Simulation summary

Task: estimate the r²SCAN result for Ag at the (11-23)[1-100] symmetric tilt grain boundary in hcp Ru (substituting for Ru 2.0 Å from the boundary plane, one solute atom per 0.83 nm²) (remark: this method missed its lab check).
Answer: segregation energy from a substitutional site in bulk Ru (negative if bound) -0.37 eV

Q: What does PBEsol give for interfacial Ni at coincident Ru(0001)/3C-SiC(111) (Si-terminated) (1 solute per 0.76 nm², 4:3 surface unit cell match, twist angle 30°, SiC strain 1.4% and 1.4%) (remark: not checked against measurements; an idealized interface, with no sites tried inside the SiC)?
A: The segregation energy from a substitutional site in bulk Ru (negative if bound) (most stable site) is -0.60 eV.

Task: estimate the r²SCAN result for S at the coincidence interface of Ru(0001) with O-terminated α-quartz SiO2(0001) (substituting for Ru 0.7 Å from the interface plane, one solute atom per 0.82 nm², matched at 13:4 surface cells, rotated by 13.9°, SiO2 strained by -0.9% and -0.9%) (remark: not checked against measurements; an idealized interface, with no sites tried inside the SiO2).
Answer: segregation energy from a substitutional site in bulk Ru (negative if bound) -2.24 eV

Task: estimate the RPBE result for S at the Ru(0001)/N-terminated WC-type TaN(0001) coincidence interface (1 solute per 1.01 nm², 16:13 surface unit cell match, twist angle 13.9°, TaN strain 2.2% and 2.2%) (remark: not checked against measurements; an idealized interface, with no sites tried inside the TaN).
Answer: segregation energy from a substitutional site in bulk Ru (negative if bound) (most stable site) -1.97 eV

Task: estimate the r²SCAN result for chromium at the coincidence-lattice interface of ruthenium (0001) with the nitrogen-terminated (111) face of TiN (solute at an Ru site, 0.8 Å from the interface plane, 1.01 nm² of interface per solute atom, matching 16:13 surface unit cells, rotated 13.9°, TiN at 0.3% and 0.3% strain) (remark: not checked against measurements; an idealized interface, with no sites tried inside the TiN).
Answer: segregation energy from a substitutional site in bulk Ru (negative if bound) -1.03 eV